Computed values

non-crystalline Ga-Zn oxide of metal composition Ga:Zn = 2:1, Zn atom (bonded to 4 O; 3.74 Å from the defect) at an O vacancy (charge +2; the missing O was bonded to 3 Ga; nearest metals Ga at 1.7 Å, Ga at 1.9 Å, Ga at 2.5 Å, Ga at 3.3 Å and Zn at 3.3 Å); DFT-r2SCAN (remark: not checked against measurements; a learned potential made the glass; includes a lasting rearrangement of the glass; without the cell's charged background, about 0.2 eV higher per unit of positive charge; with the core hole its sign may differ); initial-state zinc 1s core-electron binding energy minus its mean value in the film without defects 0.61 eV; initial-state Zn 1s core-level binding energy shift relative to the same atom in the defect-free structure 0.22 eV
3C-SiC (F-43m), P on Si's site next to interstitial H, 3C polytype, charge 0, C3v symmetry, local vibrational mode: the 4th highest of 4 found about its light atoms, mostly of atoms other than the defect's H and P, in a phonon gap; DFT-r2SCAN (remark: the defect has a further local mode, which wasn't calculated); kinetic energy fraction of the mode localized on a C neighbor at 1.90 Å from the defect P 0.55; mode KE fraction on one C at 1.84 Å from defect P (higher of 2 values) 0.03; mode KE fraction on one C at 1.84 Å from defect P (lower of 2 values) 0.02
ordered Hf$_{0.5}$Zr$_{0.5}$O$_{2}$ (Pc), tungsten replacing hafnium adjacent to lanthanum replacing zirconium, polar orthorhombic phase, Hf and Zr in alternate (001) planes, charge -3, spin 1, about C1 symmetry, nucleus: O with 1 Hf at 2.02 Å, 1 W at 2.10 Å and 1 La at 2.40 Å, 2.1 Å from the atom with the most spin; DD-PBE0 on HSE06 geometries (remark: the sign means little, as η is near 1); ¹⁷O nuclear quadrupole coupling e²Qq/h -2.29 MHz
amorphous ZnSnO3, reaction Zn-O + H2 → Zn-H + H-O of one molecule with one Zn-O bond, at one 2.07 Å bond picked for a low transition state, with the attacked Zn bonded to 4 O, and the leaving O to 3 Zn and 1 Sn at angles of 97°, 111° and 125° to the bond; r2SCAN+rVV10 (remark: not checked against measurements; a learned potential made the glass; other bonds change too; the search is unsure in glasses with a metal; includes a lasting rearrangement of the glass); pre-reactive complex energy relative to the separated reactants (free molecule and empty glass) 0.42 eV
gas-phase addition reaction of VOCl$_{3}$ with HI giving V(OH)Cl$_{3}$I; PBE0-D3(BJ)//ωB97X-D3(BJ) (remark: not checked against measurements); ΔH of reaction at 298 K 59.2 kJ/mol
reaction intermediate of GaF$_{3}$ + SnCl$_{4}$ → GaClF$_{2}$ + SnCl$_{3}$F (ligand exchange, gas phase), singlet state, after bond formation but before bond cleavage; r2SCAN-D4//ωB97X-D3(BJ) (remark: not checked against measurements); enthalpy relative to the separated reactants at 298 K -83.8 kJ/mol
amorphous indium gallium zinc oxide with an atomic ratio of In:Ga:Zn = 2:1:2, In atom (bonded to 5 O; 2.93 Å from the defect) at an O vacancy holding two H (charge 0; as two H on metals; the missing O was bonded to 2 In and 1 Zn; nearest metals Zn at 2.0 Å, In at 2.1 Å, Zn at 2.9 Å, In at 3.1 Å and Zn at 3.4 Å); LAK on r2SCAN geometries (remark: such values missed their lab check, which had only other elements; a learned potential made the glass; includes a lasting rearrangement of the glass); ¹¹⁵In NMR quadrupolar coupling parameter C_Q -66 MHz
InAlP2 (P-4m2), Ru on In's site; DFT-HSE06 (remark: a charge may not be stable); minimum stable charge state -2 e
niobium trialuminide (I4/mmm), Au in solid solution, element-rich limits at μ$_{i}$ = μ$_{i}$(pure element) or where a vacancy formation energy reaches zero, other compounds neglected; RPBE on r2SCAN geometries (remark: the same calculation in r2SCAN missed its lab check); equilibrium activation energy Q for diffusion via Al vacancies in the Nb-rich limit, measured from its lowest-energy site 3.12 eV; activation energy for Al-vacancy-mediated diffusion at equilibrium under Al-rich conditions, referenced to the most stable site 3.75 eV
gaseous Ru(allyl)2(cod), name: bis(allyl)(1,5-cyclooctadiene)ruthenium; G0W0@ωB97X-D3(BJ)//ωB97X-D3(BJ) (remark: not checked against measurements); E$_{B}$ of occupied level 13 (numbered from the HOMO, degenerate levels grouped) 12.6 eV; E$_{B}$ of occupied level 14 (numbered from the HOMO, degenerate levels grouped) 13.0 eV; E$_{B}$ of occupied level 15 (numbered from the HOMO, degenerate levels grouped) 13.7 eV; E$_{B}$ of occupied level 16 (numbered from the HOMO, degenerate levels grouped) 14.1 eV; E$_{B}$ of occupied level 17 (numbered from the HOMO, degenerate levels grouped) 14.3 eV; E$_{B}$ of occupied level 18 (numbered from the HOMO, degenerate levels grouped) 14.7 eV
bare (111)-oriented gold surface, ordered monolayer of the phosphonic acid C6H7O3P (R-PO(OH)2 → RPO3* + H2, R = phenyl); optB88-vdW on rev-vdW-DF2 geometries (remark: not checked against measurements; without the herringbone reconstruction; a small difference, which magnifies errors); ΔE per added molecule (3.43 → 3.92 molecules/nm², ΔE < 0 favorable) 0.4 eV; ΔE per added molecule (3.92 → 4.58 molecules/nm², ΔE < 0 favorable) 0.4 eV
gaseous AlH2(NEt2), name: (diethylamido)dihydridoaluminium; binary-encounter-Bethe (BEB) theory on G0W0 levels//ωB97X-D3(BJ) (remark: not checked against measurements); peak position of the electron-impact ionization cross section 70 eV
copper dialuminide (I4/mcm), antimony atoms randomly occupying aluminum lattice sites, 18% of Al sites, equivalent to 11.9 per 100 total lattice sites; DFT-PBEsol (remark: not fully relaxed); mass per unit volume 5.38 g/cm3; ΔV/V$_{0}$ vs. the defect-free crystal with equal site count (uncertainty ≥ 0.5 percentage points) 7.6 %
Si-rich a-SiN:H (13% H) containing one added Ag atom, charge state +2, averaged over the lowest-energy site in each cell; DFT-r2SCAN (remark: this method missed its lab check; the glass is a bond-switching model; charge or spin leaves the guest in some cells); nearest-neighbour distance from Ag 1.96 Å
amorphous In-Zn oxide (In:Zn = 1:5), O atom (bonded to 1 In and 3 Zn at 1.92 to 2.28 Å), defect-free, quenched sample 3; HSE06 on r2SCAN geometries (remark: such values missed their lab check; a learned potential made the glass); nuclear quadrupole coupling constant C_Q of ¹⁷O -2.25 MHz
TaB2 (P6/mmm), O migration by the interstitial mechanism; PBEsol on rescaled r2SCAN geometries (remark: not checked against measurements; the real crystal is probably full of vacancies, unlike this ideal one; a lower path may have been missed); energy barrier to diffusion parallel to the (001) plane uncorrected for zero-point vibrations 0.83 eV; diffusion barrier in the (001) plane with r2SCAN zero-point correction 0.79 eV
o-phase Hf$_{0.5}$Zr$_{0.5}$O$_{2}$ MIM stack with TiN(111) as both electrodes, N atom (bonded to 3 Ti at 2.13 to 2.16 Å and 2 Zr at 2.17 to 2.28 Å; 2.9 Å from the defect's centre; 1.3 Å outside the electrode's outer plane that the polarization points towards) at F on O's site (1.1 Å outside the electrode's outer plane that the polarization points towards) in a stack; PBEsol ΔSCF on r2SCAN geometries (remark: atoms' shifts narrowly missed their lab check; one small model of the interface; includes a wider rearrangement of the stack; atoms move off their sites; the stack's own moments are left out); N 1s core-level shift relative to the same atom in the defect-free structure -0.56 eV; initial-state component of the N 1s CLS vs. the same atom in the defect-free cell -0.48 eV; final-state contribution to the N 1s core-level shift relative to the same atom without the defect -0.08 eV
O$_{3}$(ads) → O$_{2}$(ads) + O(ads) on MeCp-covered Rh(211) (1.7 MeCp/nm²), A = 1.78 nm²; r2SCAN+rVV10//rev-vdW-DF2 (remark: the same calculation in rev-vdW-DF2 missed its lab check on clean surfaces' barriers; the layer rearranges into a lower form than its reference; it may split as it lands; the layer has a lower arrangement that the search missed; no saddle was found on the path; the slab's lower magnetic state isn't used); peak energy of the proposed pathway relative to the adsorbed products at infinite separation 2.96 eV
β-silicon nitride (P6$_{3}$/m), hydrogen in an interstitial position adjacent to magnesium replacing silicon, spin-polarized, total moment 1 μB at charge state 0 and 0 μB at charge state -1, not the lowest-energy structure but a metastable one at charge state 0; DFT-HSE06 (remark: such energies were too low in their lab check); vertical photoluminescence energy for electron capture at charge 0 4.47 eV; vertical optical ionization energy, hole to the valence band, initial charge state 0 1.30 eV
hydrogenated amorphous silicon carbonitride (SiCN:H) with 21% H (modelled as Si46N32C26H28), reaction Si-H + H2 → Si-H + H2 of one molecule with one Si-H bond, at one 1.49 Å bond picked as typical, with the attacked Si bonded to 1 H, 1 N and 2 C, and the leaving H to 1 Si; r2SCAN+rVV10 (remark: this method missed its lab check on reaction energies; the glass is a bond-switching model; this glass's gap and easiest reactions may be those of defects; an exchange, so it measures only a rearrangement of the glass); ΔG$_{r}$ (byproduct removed to the gas phase, T = 25 °C, p$_{i}$ = 1 bar for every gas) 0.00 eV; ΔG$_{r}$ (byproduct removed to the gas phase, T = 400 °C, p$_{i}$ = 1 bar for every gas) 0.00 eV; ΔG$_{r}$ (byproduct removed to the gas phase, T = 900 °C, p$_{i}$ = 1 bar for every gas) 0.00 eV
non-crystalline Ga-Zn oxide of metal composition Ga:Zn = 1:1, O atom (bonded to 1 Ga and 2 Zn at 1.84 to 1.94 Å), melt-quench model no. 8, without defects; DFT-r2SCAN (remark: such values missed their lab check; a learned potential made the glass); nuclear quadrupole coupling constant C_Q of ¹⁷O 4.10 MHz; asymmetry parameter of the nuclear quadrupole interaction 0.45
sinoite (disilicon dinitride oxide), boron replacing silicon adjacent to aluminum replacing silicon, charge +1, spin 3/2, about C1 symmetry, nucleus: N with 1 B at 1.66 Å and 2 Si at 1.81 to 1.82 Å, 2.58 Å from the atom with the most spin; DD-PBE0 on HSE06 geometries; isotropic hyperfine parameter A$_{iso}$ of ¹⁴N 11.8 MHz; ¹⁴N anisotropic hyperfine constant b (A∥ = a + 2b) 12.8 MHz; e²Qq/h (¹⁴N) 3.97 MHz; net spin within the atom's Voronoi cell 0.827 electrons
HfO2 (Pca21), W on Hf's site, net spin 1 μB at charge -3 and 0 μB at charge -4; DFT-HSE06 (remark: such energies were too low in their lab check); vertical optical ionization energy, electron to the conduction band, initial charge state -4 1.84 eV; E$_{em}$ for hole capture at q = -4 (vertical, if radiative) 4.25 eV
Te-doped InGaZnO$_{4}$ (R3m, 11.1% of In sites substituted, 1.4×10²¹ cm⁻³), periodically doped crystal, Ga and Zn segregated by layer, neutral dopants in a C$_{s}$ configuration, cell held at the pristine r2SCAN size and shape, no spin-orbit interaction; LAK on r2SCAN geometries (remark: the same calculation in HSE06 missed its lab check; another form is close in energy, and other methods may prefer it); absorption-edge blueshift of the pristine host in the rigid-band approximation (RBA) at equivalent electron doping 1.323 eV; Drude effective mass of the dopant-free host with as many conduction electrons, modelled with rigid bands 0.466 m0; unscreened plasma energy of the undoped host in the rigid-band approximation at the same electron concentration 2.01 eV
glassy TiSi$_{2}$O$_{6}$, one He atom, most stable location in one simulation box, center-to-nearest-atom distance in undisturbed glass: 2.87 Å, shortest contact: He···O 3.11 Å; rev-vdW-DF2 on r2SCAN+rVV10 geometries (remark: not checked against measurements; a learned potential made the glass; bonds of the glass change; counted from a lower form of the glass); dissolution energy (referenced to the free gas, negative if favorable) -0.06 eV
MgO (Fm-3m), Rh on Mg's site, charge +2, spin 1/2, about D4h symmetry, nucleus: Mg with 6 O at 2.05 to 2.15 Å, 3.03 Å from the atom with the most spin, mean of 4 alike; r2SCAN on HSE06 geometries; ²⁵Mg nuclear quadrupole coupling constant -2.88 MHz; net spin within the atom's Voronoi cell 0.004 electrons
Hf$_{0.5}$Zr$_{0.5}$O$_{2}$ + 6.25 at.% Er (cation basis), orthorhombic Pbca, antipolar, with 1.56% of O sites empty to balance the dopant charge, epitaxially strained to the (111) plane of the polar phase at 0% biaxial strain, in its own lowest-energy orientation, single Hf$_{15}$Zr$_{15}$Er$_{2}$O$_{63}$ SQS; DFT-PBEsol (remark: not checked against measurements); shortest pseudocubic lattice parameter 5.027 Å; length of the middle pseudocubic axis 5.088 Å; longest edge of the pseudocubic cell 5.243 Å
bond cleavage in SiH$_{3}$CH$_{3}$* giving SiH$_{2}$CH$_{3}$* + H* on Si-terminated C54-TiSi$_{2}$(111) after preadsorption of 5.9 I atoms nm⁻², A = 1.36 nm²; harmonic transition-state theory on RPBE//rev-vdW-DF2 (remark: the layer has a lower arrangement that the search missed; the layer rearranges into a higher form than its reference, and a lower one may exist; the reactant is unbound in this method, so this means little); log₁₀ of the forward rate constant k$_{f}$ (s⁻¹) at 200 °C -0.9; log₁₀ of the forward rate constant k$_{f}$ (s⁻¹) at 300 °C 1.1; log₁₀ of the forward rate constant k$_{f}$ (s⁻¹) at 400 °C 2.5
hexagonal lanthanum oxide (P$\bar{3}$m1), vacancy on the oxygen sublattice adjacent to yttrium replacing lanthanum, charge -1, spin 1/2, on the O site with 6 La at a mean 2.73 Å, about C1 symmetry, nucleus: La with 7 O at 2.37 to 2.91 Å, 3.73 Å from the atom with the most spin; r2SCAN on HSE06 geometries (remark: this charge is never the stable one; the defect's images may have set the spin's place; the isotropic part lacks core polarization); ¹³⁹La Fermi contact hyperfine coupling -4.83 MHz; anisotropic ¹³⁹La hyperfine coupling constant b (A∥ = a + 2b) 3.89 MHz
uncharged 180° domain wall in an NbOI2-type monolayer of NbOFCl (F above, Cl below), started within a pair of chains, two walls per 2 cells; r2SCAN+rVV10 (remark: not checked against measurements; the wall may be at a saddle, and functionals differ widely); wall line energy γ$_{DW}$ (negative values indicate a preference for stripes) -0.41 meV/Å; ratio of the peak polar displacement between domain walls to that of the monodomain layer 1.02
Mo(110) with a (2×1) half-layer of O in threefold hollows, band of the symmetric N-H stretch of weakly hydrogen-bonded NH2 bonded to two Mo (one mode per cell) at the reacting site after the step NH3 → NH2* + H* (NH3 dissociates at a bond to H), simulation cell of 1.1 nm²; DFT-PBEsol (remark: the product may have lower forms); bond length averaged over the stretching bonds 1.031 Å
amorphous indium gallium zinc oxide with an atomic ratio of In:Ga:Zn = 1:1:4, O atom (bonded to 2 In and 2 Zn; 3.15 Å from the defect) at an O vacancy with one H 3.0 Å away (charge -1; as H on metal; the missing O was bonded to 1 In and 2 Zn; the metals nearest to the vacant site are In at 1.5 Å, Zn at 1.7 Å, Zn at 2.6 Å, Ga at 3.1 Å and Zn at 3.1 Å); LAK on r2SCAN geometries (remark: such values missed their lab check; a learned potential made the glass; metals trap two of the electrons, and in HSE06 such forms are almost never as stable as charge +1); nuclear quadrupole coupling constant C_Q of ¹⁷O 2.64 MHz